Computed values

| Formula | System | Method | Remark | Thermochemical threshold at 0 K [eV] |
|---|---|---|---|---|
| the gas-phase dissociative ionization e⁻ + Hf(NEt2) → Hf⁺ + NEt2 + 2 e⁻ | - | B2GP-PLYP-D3(BJ)//ωB97X-D3(BJ) | not checked against measurements; an atom's spin-orbit lowering may be too small | 10.51 |
| electron-induced fragmentation of gas-phase SnCl into Cl⁺, a neutral tin atom and 2 outgoing electrons | - | r2SCAN-D4//ωB97X-D3(BJ) | not checked against measurements; an atom's spin-orbit lowering may be too small | 16.98 |
| gas-phase ion-pair formation e⁻ + Ni(C2Me2)(CO)3 → Ni(C2Me2)(CO)2⁻ + CO⁺ + e⁻ | C2Me2: 2-butyne | r2SCAN-D4//ωB97X-D3(BJ) | not checked against measurements; the double hybrid and the other functionals disagree | 14.22 |
| gas-phase dissociative ionization e⁻ + P(vinyl)3 → P(vinyl)2⁺ + C2H3 + 2 e⁻ | - | PBE0-D3(BJ)//ωB97X-D3(BJ) | not checked against measurements | 10.51 |
| dissociative ionization of gaseous POCl$_{2}$ into POCl + Cl⁺ + 2 e⁻ by electron impact | - | PBE0-D3(BJ)//ωB97X-D3(BJ) | not checked against measurements | 14.84 |
| gas-phase dissociative ionization e⁻ + BF3(py) → BF3 + pyridine⁺ + 2 e⁻ | py: pyridine | B2GP-PLYP-D3(BJ)//ωB97X-D3(BJ) | not checked against measurements | 10.11 |
| gas-phase ion-pair formation e⁻ + EtCpH → C7H9⁺ (SMILES C[CH]C1=CC=CC1) + H⁻ + e⁻ | parent molecule: 1-ethylcyclopentadiene | B2GP-PLYP-D3(BJ)//ωB97X-D3(BJ) | not checked against measurements | 9.22 |
| gas-phase electron-impact dissociative ionization Sb(SiH$_{3}$)$_{2}$ + e⁻ → SiH$_{3}$⁺ + Sb(SiH$_{3}$) + 2e⁻ | - | PBE0-D3(BJ)//ωB97X-D3(BJ) | not checked against measurements | 10.59 |
| the gas-phase dissociative electron attachment e⁻ + SiH3(nPr) → SiH3 + nPr⁻ | - | PBE0-D3(BJ)//ωB97X-D3(BJ) | not checked against measurements | 3.63 |
| gas-phase dissociative ionization e⁻ + GaMeBr → GaMe⁺ + Br + 2 e⁻ | - | ωB97M-V//ωB97X-D3(BJ) | not checked against measurements | 10.06 |
| dissociative ionization of gaseous MoOBr into MoO + Br⁺ + 2 e⁻ by electron impact | - | CCSD(T)//ωB97X-D3(BJ) | not checked against measurements; some of this molecule's thresholds have a large triples correction | 15.80 |
| gas-phase dissociative ionization e⁻ + MoF5(SMe) → MoF4(SMe)⁺ + F + 2 e⁻ | - | B2GP-PLYP-D3(BJ)//ωB97X-D3(BJ) | not checked against measurements | 12.30 |
| gas-phase dissociative electron attachment e⁻ + SiMe2(OH)2 → SiMe2(OH) + OH⁻ | - | r2SCAN-D4//ωB97X-D3(BJ) | not checked against measurements | 3.89 |
| the gas-phase dissociative electron attachment e⁻ + MoO2(NH2)2 → MoO(NH2)2⁻ + O | - | CCSD(T)//ωB97X-D3(BJ) | not checked against measurements; some of this molecule's thresholds have a large triples correction | 5.78 |
| gas-phase dissociative ionization e⁻ + MoCpMe(CO) → MoCp(CO)⁺ + CH3 + 2 e⁻ | - | ωB97M-V//ωB97X-D3(BJ) | not checked against measurements; a ground state's spin is unsure | 8.82 |
| dissociative ionization of gaseous Mo(O)H into MoH + O⁺ + 2 e⁻ by electron impact | - | ωB97M-V//ωB97X-D3(BJ) | not checked against measurements | 19.59 |
| gas-phase dissociative ionization e⁻ + W(NtBu)(NMe2)2 → W(NMe2)2 + NtBu⁺ (rearranged) + 2 e⁻ | - | r2SCAN-D4//ωB97X-D3(BJ) | not checked against measurements; a ground state's spin is unsure | 11.78 |
| dissociative attachment process e + IrCl3(NH2) → Cl + IrCl2(NH2)⁻ in the gas phase | - | r2SCAN-D4//ωB97X-D3(BJ) | not checked against measurements | 0.54 |
| the gas-phase dissociative electron attachment e⁻ + InCl3(PH3) → InCl2(PH3)⁻ + Cl | - | B2GP-PLYP-D3(BJ)//ωB97X-D3(BJ) | not checked against measurements | 0.86 |
| gas-phase dissociative electron attachment e⁻ + SiF(OMe)3 → Si(OMe)3⁻ + F | - | PBE0-D3(BJ)//ωB97X-D3(BJ) | not checked against measurements | 5.49 |
| dissociative electron capture by gaseous TeHF to give TeH⁻ and atomic fluorine | - | CCSD(T)//ωB97X-D3(BJ) | not checked against measurements | 1.41 |
| Mn(CO)3⁻ + OH channel of dissociative attachment to Mn(OH)(CO)3 in the gas phase | - | r2SCAN-D4//ωB97X-D3(BJ) | not checked against measurements; the double hybrid and the other functionals disagree; a ground state's spin is unsure | 2.74 |
| the gas-phase dissociative ionization e⁻ + NbFCl3 → NbFCl2 + Cl⁺ + 2 e⁻ | - | r2SCAN-D4//ωB97X-D3(BJ) | not checked against measurements | 17.22 |
| gas-phase ion-pair formation e⁻ + SiH3(NHtBu) → SiH2(NHtBu)⁺ + H⁻ + e⁻ | - | r2SCAN-D4//ωB97X-D3(BJ) | not checked against measurements | 9.26 |